Crystal; Case; Functional; Remark; Result; lab value
Ag(111)/SnSe2(0001) stack; -; r2SCAN+rVV10 with HSE06 band edges; this method failed a lab check: a barrier's change between two metals on one substrate; "n-SBH 0.11 eV; p-SBH 1.16 eV"; -
Pt in place of Ti at the interface of TiGe2(010) on Ge(001); 1.24×10¹⁴ per cm²; r2SCAN; "another sort of site lies lower; the Fermi level reaches a band edge; an idealized interface; this method failed its lab check"; "electron injection barrier at the contact 0.34 eV; p-type Schottky barrier height 0.01 eV"; -
ErAs(100)/rhombohedral MoS2(0001) stack; -; r2SCAN+rVV10 with HSE06 band edges; "this method failed a lab check: a barrier's change between two metals on one substrate; 4f levels left out"; "n-SBH 0.30 eV; p-SBH 1.11 eV"; -
Fm-3m Au(111) on R-3c LaAlO3(11-20); -; r2SCAN+rVV10 with HSE06 band edges; this method failed a lab check: a barrier's change between two metals on one substrate; "n-SBH 2.04 eV; p-SBH 3.21 eV"; -
ZrGe2/AlP(110); -; r2SCAN with HSE06 band edges; "this method failed a lab check: a barrier's change between two contacts on one III–V crystal; this method failed a lab check: a barrier's change between two nitrides or other such compounds on Si or Ge"; "n-SBH 0.70 eV; p-SBH 1.56 eV"; -
Dy on AlGaSb2(001); -; r2SCAN with HSE06 band edges; "this method failed a lab check: a barrier's change between two contacts on one III–V crystal; this method failed a lab check: a barrier's change between two nitrides or other such compounds on Si or Ge; 4f levels left out"; "n-SBH -0.01 eV; p-SBH 0.85 eV"; -
K/BeTe(001); -; r2SCAN with HSE06 band edges; "this method failed a lab check: a barrier's change between two contacts on one III–V crystal; this method failed a lab check: a barrier's change between two nitrides or other such compounds on Si or Ge"; "n-SBH 2.15 eV; p-SBH 0.25 eV"; -
Pm-3m RuAl(110) on I41/amd ZrSiO4(100); -; r2SCAN+rVV10 with HSE06 band edges; this method failed a lab check: a barrier's change between two metals on one substrate; "n-SBH 1.90 eV; p-SBH 4.59 eV"; -
Ni(001)/β-gallia-structured Ga2O3(100); -; r2SCAN+rVV10 with HSE06 band edges; -; n-SBH 0.53 eV; Ni on Ga2O3 (β): Schottky barrier for electrons = 1.07 eV (film, 298 K, Ni/Au contact on Si-doped epitaxial layer)
Mo(110)/PbWO4(001); -; r2SCAN+rVV10 with HSE06 band edges; -; n-SBH 1.13 eV; -
Ir3Si4(100)/GeS(100) stack; -; r2SCAN+rVV10 with HSE06 band edges; this method failed a lab check: a barrier's change between two metals on one substrate; "n-SBH 0.93 eV; p-SBH 0.76 eV"; -
ZrNi/InGaP2(001); -; r2SCAN with HSE06 band edges; this method failed its lab check; "n-SBH 0.64 eV; p-SBH 1.09 eV"; -
Zr5Pb3 on ZnSe(001); -; r2SCAN with HSE06 band edges; this method failed its lab check; "n-SBH 0.70 eV; p-SBH 1.59 eV"; -
CaSi on Si(111), with segregated Ag; -; r2SCAN with HSE06 band edges; this method failed its lab check; "n-SBH 0.77 eV; p-SBH 0.35 eV"; -
monolayer arsenene on Os(0001); -; r2SCAN+rVV10 with HSE06 band edges; this method failed a lab check: a barrier's change between two contacts, against spectra; "n-SBH 0.879 eV; p-SBH 1.225 eV"; -
Pm-3m LaPd3(110) on F-43m NbRuSb(110); -; r2SCAN+rVV10 with HSE06 band edges; this method failed a lab check: a barrier's change between two metals on one substrate; "n-SBH 0.57 eV; p-SBH 0.43 eV"; -
AuGa2/AlGaSb2(110); -; r2SCAN with HSE06 band edges; "this method failed a lab check: a barrier's change between two contacts on one III–V crystal; this method failed a lab check: a barrier's change between two nitrides or other such compounds on Si or Ge"; "n-SBH 0.40 eV; p-SBH 0.45 eV"; -
Zn(0001)/LiNbO3(11−20); -; r2SCAN+rVV10 with HSE06 band edges; -; n-SBH 0.58 eV; -
Sc5Si3/AlGaN2(0001); -; r2SCAN with HSE06 band edges; this method failed its lab check; "n-SBH 0.16 eV; p-SBH 4.02 eV"; -
IrGa/H-terminated diamond(110); -; r2SCAN with HSE06 band edges; this method failed its lab check; "n-SBH 4.92 eV; p-SBH 0.38 eV"; -
amorphous Si0.7Ca0.3O1.7 on top of GaAs; -; r2SCAN with hybrid band edges; "a learned potential made the glass; this method failed its lab check"; "conduction band offset (Si0.7Ca0.3O1.7 relative to GaAs) 2.799 eV; valence band offset (GaAs relative to Si0.7Ca0.3O1.7) 4.192 eV"; -
amorphous ZrO2 on top of Ge; -; r2SCAN with hybrid band edges, after melting in r2SCAN; this method failed its lab check; "conduction band offset (ZrO2 relative to Ge) 2.255 eV; valence band offset (Ge relative to ZrO2) 2.575 eV"; the interface of Ge with ZrO2: conduction band offset = 1.76 eV (in size, XPS), valence band offset = 3.36 eV (in size, XPS)
Ir(111)/4H-structured SiC(11−20); -; r2SCAN+rVV10 with HSE06 band edges; -; n-SBH 1.83 eV; Ir on SiC (4H): Schottky barrier for electrons = 1.46 eV (298 K, as-deposited contact, zero-bias apparent barrier, I-V)
NdGa2(10-11)/BAs(110) stack; -; r2SCAN+rVV10 with HSE06 band edges; "this method failed a lab check: a barrier's change between two metals on one substrate; 4f levels left out"; "n-SBH 1.44 eV; p-SBH 0.32 eV"; -